First-principles data

WC run on BaAgBi [P6₃/mmc, no. 194], neutral Ba vacancy, 24-atom host supercell, chemical potentials taken from the elemental phases (remark: doubtful: it includes the strain energy of another functional's geometry) finished: ΔEf = 4.48 eV
DFT (PBE) run on GaAl2PAs2 [P3m1], neutral Al-on-As antisite (next to 3 Al and 1 Ga), under +1.5% of biaxial strain in the (0001) plane (on the ordered crystal's own axes), 24-atom cell, from the pure elements (remark: doubtful) finished: ΔEf = 2.98 eV
DFT (r2SCAN) run on Ti₃Co₃Ge₂Si [P3, no. 143], neutral Si-on-Ge antisite defect (next to 6 Co and 3 Ti), 27-atom host supercell, chemical potentials taken from the elemental phases (remark: doubtful: it includes the strain energy of another functional's geometry) finished: ΔEf = -0.72 eV
PET-MAD-S 1.6 (machine-learned potential) run on Pt₅ZnP [P4/mmm, no. 123], neutral Pt self-interstitial, 28-atom host supercell, chemical potentials taken from the elemental phases finished: ΔEf = 3.59 eV
PBE+D3(BJ) run on cubic spinel cadmium indate, neutral O vacancy, 28-atom host supercell, chemical potentials taken from the elemental phases finished: ΔEf = 3.63 eV
SevenNet-0 (machine-learned potential) run on B₂AsSb [R3m, no. 160], neutral As vacancy, 28-atom host supercell, chemical potentials taken from the elemental phases finished: ΔEf = 4.04 eV
PET-OMAD-S (machine-learned potential) run on HfNbAlC [P3̄m1, no. 164], neutral Hf vacancy, 32-atom host supercell, chemical potentials taken from the elemental phases finished: ΔEf = 5.17 eV
DFT (r2SCAN) run on MgCdZn2S4 [P3m1], neutral F interstitial, under +1.5% of biaxial strain in the (0001) plane, 32-atom cell, from the pure elements (remark: doubtful: it includes the strain energy of another functional's geometry) finished: ΔEf = -1.92 eV
DFT (PBE) run on HfZrC₂ [R3̄m, no. 166], neutral Hf-on-Zr antisite defect, 28-atom host supercell, chemical potentials taken from the elemental phases finished: ΔEf = -0.12 eV
PET-OMat-S (machine-learned potential) run on In₂GaAlN₄ [I4̄, no. 82], neutral In vacancy (site 1 of 2), 32-atom host supercell, chemical potentials taken from the elemental phases (remark: doubtful: the cell isn't fully relaxed) finished: ΔEf = 5.15 eV
MACE-MPA-0 (machine-learned potential) run on NbMoSe₄ [P6̄m2, no. 187], neutral Nb vacancy, 24-atom host supercell, chemical potentials taken from the elemental phases (remark: doubtful: it includes the strain energy of another functional's geometry) finished: ΔEf = 4.19 eV
DFT (r2SCAN) run on ScAlO3 [R-3], neutral O vacancy, 40-atom cell, from the pure elements (remark: doubtful: it includes the strain energy of another functional's geometry) finished: ΔEf = 7.26 eV